Simulation summary

Compound; Space group; System; Theory; Result
NaLaTi2O6; P4/mmm; at 10 GPa; DFT-r2SCAN; "length of lattice vector a 3.805 Å; unit cell dimension c 7.715 Å; density 5.257 g cm⁻³; average nearest-neighbour interatomic distance 2.052 Å; min. Na–1NN distance 2.691 Å; maximum first-shell Na–neighbour separation r_max 2.794 Å"
rhombohedral ScCo2Ga4; No. 166; -; HSE12s; average volume per atom 14 Å3/atom
monoclinic AsCl5 (arsenic pentachloride); No. 12; 2 GPa; DFT (LDA); theoretical bandgap energy 1.0 eV
trigonal Hf4TiSe8Te2; No. 156; -; rev-vdW-DF2; average volume per atom 25 Å3/atom
orthorhombic Ca2MgSbBi; No. 36; -; DFT-HSE06; theoretical bandgap energy 0.5 eV
monoclinic Ag2HgSiS3Se; No. 8; -; DFT-PBEsol; ΔHf -0.3 eV/atom
triclinic C14H16N2O6; No. 2; 4 GPa; PBEsol+D3(BJ); theoretical minimum direct energy gap 1.799 eV
rhombohedral Nb7Rh6; No. 166; -; DFT-PBEsol; average volume per atom 16 Å3/atom